Simulation summary

orthorhombic osmium diboride, under biaxial strain of -2% in the (001) plane; HSE06 hybrid DFT; N(E) within ~0.2 eV of E_F: 0.132 states/eV per atom; E(ε) − E(0): 17.63 meV/atom; average in-plane stress (σ_xx + σ_yy)/2 (tensile > 0): -16.26 GPa
ScCo2Al [Fm-3m]; PET-OMat-S (machine-learned potential); atomic volume: 13.3 A^3/atom
Sc2AsTe [P63/mmc, hexagonal]; DFT (PBEsol) (remark: without LO-TO splitting); top zone-centre optical mode: 266 cm⁻¹
Li2SiS3 [Cmc21, orthorhombic]; MACE-MPA-0 (machine-learned potential); atomic volume: 19.8 A^3/atom
Zr2Ga [P63/mmc, hexagonal]; GAM; lowest q = 0 optical phonon frequency ν_opt (minus sign if imaginary): 94.52 cm⁻¹
Lu3Zr [Pm-3m, cubic]; DFT (PBEsol) (remark: without LO-TO splitting); top zone-centre optical mode: 133 cm⁻¹
Ag2CdGeTe2Se2 [C2, monoclinic], under biaxial strain of -0.75% in the (100) plane; evGW0@r²SCAN; calculated lowest direct band-gap energy E_dir: 0.607 eV
K2AgRhF6 [Fm-3m, cubic]; SevenNet-0 (machine-learned potential); ΔH_f: -1.98 eV/atom
YNi3Cu2 [P6/mmm], -0.75% biaxial strain in the (0001) plane; r2SCAN meta-GGA; ε_zz (z normal to the (0001) plane): 0.515 %
CoNiGeSi3 [R3m], +0.8% uniaxial strain along [0001]; DFT (PBEsol) (remark: without LO-TO splitting); top zone-centre optical mode: 367 cm⁻¹
NaLi3O2 [Pn-3m, cubic]; DFT (PBEsol); calculated density: 2.108 g cm⁻³; ⟨d_NN⟩: 2.132 Å; a-axis length: 4.925 Å; average nearest-neighbor distance around Li (CN = 4): 2.132 Å; average nearest-neighbor distance around Na (CN = 4): 2.132 Å
wurtzite MgSe [P63mc], -0.75% uniaxial strain along [11-20]; DD-PBE0; calculated E_g: 4.10 eV; vs observed: unstrained MgSe (zincblende, F-43m): band gap 4.0 eV
1T-silicon ditelluride; HSE06+D3(BJ); N(E) within ~0.2 eV of E_F: 0.307 states/eV per atom; Fermi-surface average of v_F: 5.715 10⁵ m/s
BeHgGeSe4 [I-4, tetragonal]; v2-sregTM; conduction-band effective mass: 0.14 m_0
dizinc stannate (Zn2SnO4) [I-42m, tetragonal]; HSEsol; calculated lowest direct band-gap energy E_dir: 2.606 eV
TiPt2Cu [I4/mmm, tetragonal]; TM; ΔH_f: -0.75 eV/atom
Cs2SiP2 [Ibam, orthorhombic], with the lattice vectors of Cs2GeP2; DD-r²SCANH+SOC; calculated E_g: 2.61 eV
W3As4 [I4/mmm]; HSE06 hybrid DFT; N(E) within ~0.2 eV of E_F: 0.519 states/eV per atom
Cu5Ga [Cmmm, orthorhombic]; r2SCAN meta-GGA; N(E) within ~0.2 eV of E_F: 0.308 states/eV per atom
Ca2Li2HfSe5 [C2/m]; DFT (PBEsol); ΔH_f: -1.55 eV/atom
InGaAlP3 [Imm2, orthorhombic]; PET-OMAD-S+D3(BJ) (machine-learned potential) (remark: without LO-TO splitting); top zone-centre optical mode: 435 cm⁻¹
InAl3Se4 [P63mc, hexagonal], at a pressure of 1.5 GPa; r²SCAN+D3(BJ); lowest q = 0 optical phonon frequency ν_opt (minus sign if imaginary): 15.90 cm⁻¹
LaZr3 [Cmmm, orthorhombic]; MACE-MPA-0 (machine-learned potential) (remark: without LO-TO splitting); top zone-centre optical mode: 83 cm⁻¹
Si2Ge3C [Imm2], +0.5% biaxial strain in the (001) plane; SCAN; calculated E_g: 0.00 eV